DFT results

Task: estimate the RPBE on r2SCAN geometries result for the recoil ejection of MoS from the surface of (110) surface of molybdenum, initially bare, with 1.2 sulfur atoms added per square nanometer (kick along the outward normal to the group MoS as a whole with ligands that it shared with its neighbours, which has 10 Mo-Mo and 3 S-Mo bonds to the surface and whose Mo lies 1.66 Å below the highest atom, 0.84 nm² cell at 0 K) (remark: the same calculation in r2SCAN missed its lab check on differences between elements' cohesive energies).
Answer: unrelaxed removal energy of neutral MoS (all atoms fixed) 10.40 eV

Q: What does PBEsol on r2SCAN geometries give for the recoil ejection of CuH from the surface of (111) surface of copper, initially bare, with 9.1 hydrogen atoms added per square nanometer (outward-normal kick to the whole CuH group incl. shared ligands, 9 Cu-Cu, 1 Cu-H and 2 H-Cu bonds to the surface, Cu 0.93 Å below the highest atom, 0.66 nm² cell, 0 K) (remark: the same calculation in r2SCAN missed its lab check on differences between elements' cohesive energies)?
A: The unrelaxed removal energy of neutral CuH (all atoms fixed) is 5.22 eV.

Task: estimate the r2SCAN meta-GGA result for the recoil ejection of GeH from the surface of H-Ge(100)(2×1) with one Ge-H bond on each dimer atom (kick 25° from the outward normal at a random open azimuth to the whole GeH group, which has 3 Ge-Ge bonds to the surface and whose Ge lies 1.45 Å below the highest atom, 1.28 nm² cell at 0 K) (remark: this method missed its lab check on differences between elements' cohesive energies).
Answer: unrelaxed removal energy of neutral GeH (all atoms fixed) 5.84 eV

Task: estimate the r2SCAN meta-GGA result for the recoil ejection of H from the surface of Si(111), with one H on each top Si atom, then modified (added HF: 3.5 per nm²) (kick along the outward normal to the H atom, which has 1 H-Si bond to the surface and is outermost, 1.15 nm² cell at 0 K) (remark: this method missed its lab check on differences between elements' cohesive energies).
Answer: ΔE for removal of neutral H to infinity (all atoms frozen) 3.86 eV

Task: estimate the RPBE on r2SCAN geometries result for the recoil ejection of H from the surface of 2×1 reconstructed Si<sub>0.5</sub>Ge<sub>0.5</sub>(100) surface, each dimer atom bearing one H, with O added at a density of 13.1 per square nanometre (outermost H coordinated to 1 O of the surface, kicked straight out along the normal, lateral cell area 1.22 nm², 0 K) (remark: not checked against measurements).
Answer: ΔE for removal of neutral H to infinity (all atoms frozen) 4.93 eV

Q: What does RPBE on r2SCAN geometries give for the recoil ejection of Cl from the surface of GaN(0001) carrying 3 Cl per 4 outermost Ga (momentum imparted along the outward normal to Cl lying 0.24 Å below the uppermost atom and held to the surface by 2 Cl-Ga bonds, 1.05 nm² surface cell at 0 K) (remark: not checked against measurements)?
A: The ΔE for removal of neutral Cl to infinity (all atoms frozen) is 3.70 eV.

Q: What does HSE06 on r2SCAN geometries give for the recoil ejection of P from the surface of clean InP(110) surface (recoil of an P lying 0.01 Å below the topmost atom (3 P-In bonds to the surface) at 50° to the outward normal, random open azimuth, 1.47 nm² supercell at 0 K) (remark: not checked against measurements)?
A: The ΔE for removal of neutral P to infinity (all atoms frozen) is 5.44 eV.

Q: What does RPBE on r2SCAN geometries give for the recoil ejection of AlBr from the surface of (111) surface of aluminum, initially bare, with 1.2 bromine atoms added per square nanometer (whole AlBr group kicked along the outward surface normal, 6 Al–Al bonds to the surface, group's Al atom 2.37 Å below the topmost atom, 0.83 nm² cell, 0 K) (remark: the same calculation in r2SCAN missed its lab check on differences between elements' cohesive energies)?
A: The unrelaxed removal energy of neutral AlBr (all atoms fixed) is 1.88 eV.